Computed values

Calculations on ordered MgHf$_{0.5}$Zr$_{1.5}$N$_3$ (C2/m) (wavelength: 555, thickness: 200) with PBEsol, from the optical spectrum yield a plasma frequency of the Drude term of 4.98 eV.
Calculations on Y$_9$Sn$_4$S$_{10}$ (Cmmm) with r²SCAN, from the optical spectrum yield a plasma frequency of the Drude term of 4.03 eV.